| Formula | Space group | Theory | Result |
|---|---|---|---|
| Ba3SrSi2O8 | P-3m1 | HSE06 | ion-clamped dielectric constant 3.13; n 1.77; optical birefringence 0.047; below-bandgap Fresnel reflectance 0.077; αe 22.3 Å³ per formula unit |
| Cu3PtO6 | R3 | HSE06 | ion-clamped dielectric constant 16.3; n 4.03; optical birefringence 0.048; below-bandgap Fresnel reflectance 0.363; αe 20.0 Å³ per formula unit |
| CaB2S4 | Cccm | HSE06 | ion-clamped dielectric constant 4.79; n 2.19; optical birefringence 0.209; below-bandgap Fresnel reflectance 0.139; αe 16.8 Å³ per formula unit |
| Sr5(BO3)3F | Pnma | HSE06 | ion-clamped dielectric constant 2.75; n 1.66; optical birefringence 0.032; below-bandgap Fresnel reflectance 0.061; αe 22.0 Å³ per formula unit |
| Sr3Te4O11 | P-1 | HSE06 | ion-clamped dielectric constant 3.55; n 1.89; optical birefringence 0.178; below-bandgap Fresnel reflectance 0.094; αe 33.2 Å³ per formula unit |
| Ba2MgP2 | Cmc21 | HSE06 | ion-clamped dielectric constant 7.28; n 2.70; optical birefringence 0.094; below-bandgap Fresnel reflectance 0.211; αe 24.4 Å³ per formula unit |
| orthorhombic yttrium tungstate | Pbcn | HSE06 | ion-clamped dielectric constant 2.56; n 1.60; optical birefringence 0.018; below-bandgap Fresnel reflectance 0.053; αe 29.3 Å³ per formula unit |
| Pt2SnS6 | C2/m | r2SCAN and r2SCAN+rVV10 | ion-clamped dielectric constant 9.57; ionic dielectric constant 2.83; n 3.09; optical birefringence 0.978; below-bandgap Fresnel reflectance 0.261; αe 32.9 Å³ per formula unit |